Simulation summary

At the DFT-PBEsol level, RbGaBiH (P3m1) shows a bulk modulus of 23 GPa.

According to EAM (force field), Ag2Pt3Cu3 (R-3m) has a bulk modulus of 176 GPa.

According to PET-OMAD-S (machine-learned potential), LaY5Bi6 (C2/m) has a bulk modulus of 53 GPa.

Experiment gives BaSnO3 (Pm-3m) a bulk modulus of 146 GPa (cubic, ceramic). At the rigid-ion Morse (force field) level, cubic barium metastannate shows a bulk modulus of 154 GPa.

According to DFT-PBEsol, Ba2SrGa (P4/mmm) has a bulk modulus of 16 GPa.

According to EAM (force field), ZrAuCu2Ni2 (Imm2) has a bulk modulus of 155 GPa.

At the DFT-PBEsol level, CdZn3Se2Te2 (R3m) shows a bulk modulus of 53 GPa.

At the DFT-PBEsol level, Mg4SeTe3 (Amm2) shows a bulk modulus of 39 GPa.

According to HSE12s, SrMg2Rh2 (I4/mmm) has a bulk modulus of 70 GPa.

At the PET-OMAD-S (machine-learned potential) level, CsCdAs (P4/nmm) shows a bulk modulus of 20 GPa.

According to PET-OMat-S (machine-learned potential), HfNi2Cu (I4/mmm) has a bulk modulus of 164 GPa.

According to DFT-r2SCAN, Cd2OS (I-42d) has a bulk modulus of 81 GPa.

At the DFT-PBEsol level, Ta2NbCo9 (R-3m) shows a bulk modulus of 272 GPa.

At the DFT-r2SCAN level, ScAuSnS4 (Imma) shows a bulk modulus of 79 GPa.

At the DFT-PBEsol level, CrMnSb2O8 (Cmmm) (remark: not the ground state) shows a bulk modulus of 190 GPa.

According to EAM (force field), Co2Pt4AuCu (P4mm) has a bulk modulus of 213 GPa.

At the DFT-r2SCAN level, SrCa2PdAl3Ge2 (Amm2) shows a bulk modulus of 66 GPa.

According to DFT-r2SCAN, HfZrSi4C6 (Cm) has a bulk modulus of 192 GPa.

At the DFT-PBEsol level, Zr3Fe2Au (P4/mmm) shows a bulk modulus of 159 GPa.

At the DFT-HSE06 level, Al2InGaP3Sb (Amm2) shows a bulk modulus of 74 GPa.

According to DFT-PBEsol, Ga7AlP2Sb6 (R3m) has a bulk modulus of 57 GPa.

At the PET-OMAD-S (machine-learned potential) level, Sc4Ti4SiGe3 (I4mm) shows a bulk modulus of 91 GPa.

According to MACE-MPA-0 (machine-learned potential), CaAgAsO4 (I-4) has a bulk modulus of 45 GPa.

According to DFT-PBEsol, Ca2MgNi2 (Immm) has a bulk modulus of 52 GPa.

According to DFT-PBEsol, LiNbOsSn (F-43m) has a bulk modulus of 180 GPa.

According to PET-MAD-S 1.6 (machine-learned potential), Au3AgSn3 (R-3) has a bulk modulus of 65 GPa.

At the DFT-PBEsol level, BaPdCuSb2 (P4/nmm) shows a bulk modulus of 77 GPa.

According to PET-OMat-S (machine-learned potential), La3PuBr12 (P-6) has a bulk modulus of 26 GPa.

According to PET-OMat-S (machine-learned potential), CoIrRu16 (C2/m) has a bulk modulus of 288 GPa.

At the DFT-HSE06 level, SrZn4Ge3 (P4/mmm) shows a bulk modulus of 63 GPa.

At the PET-MAD-S 1.6 (machine-learned potential) level, ScAl2In3N6 (P31m) shows a bulk modulus of 163 GPa.

According to SevenNet-l3i5 (machine-learned potential), ZnBi2O4 (C2/m) has a bulk modulus of 48 GPa.